DFT results

Crystal; Symmetry; System; Functional; Remark; Result
orthorhombic PtNb; Pmma; +3.6% shear strain between [010] and [001]; LDA; -; "density of states within about 0.2 eV of the Fermi energy 0.877 states/eV per atom; average Fermi velocity 3.949 10⁵ m/s"
cubic MnTe2; Fd-3m; -; r²SCAN+rVV10; -; net magnetization 1.03 μ_B/atom
orthorhombic SnSi6C3Ge4; Imm2; -; PET-OMAD-S (machine-learned potential); without LO-TO splitting; ω_max(Γ) 621 cm-1
tetragonal Cu2LuO4; I41/a; -; vdW-DF-cx; -; "density of states within about 0.4 eV of the Fermi energy 0.487 states/eV per atom; maximum spin magnetic moment on a single atom 0.000 μB"